{"formula": "CaNi2Si2 (calcium nickel silicide)", "sg": "I4/mmm", "xc": "DFT-r2SCAN", "localized surface plasmon resonance quality factor −ε1/ε2 at 633 nm": 0.88, "reflectivity at 633 nm [%]": 71, "difference in %R between polarizations (λ = 633 nm) [points]": 1}
{"formula": "CeMg2Si2-type Pd2BaAs2", "xc": "DFT-r2SCAN", "phonon-limited resistivity at 300 K along the most conductive direction (r2SCAN) [μΩ·cm]": 22.49}
{"formula": "Ga2CaBr5Cl", "sg": "P212121", "xc": "DFT-r2SCAN", "formation energy ΔEcp relative to the most competing phases [meV per atom]": 15, "cohesive energy (E_coh) [eV atom⁻¹]": 3.15}
{"formula": "silver hexacyanoiridate", "sg": "C2/m", "xc": "DFT-r2SCAN", "ε(0)": 6.0}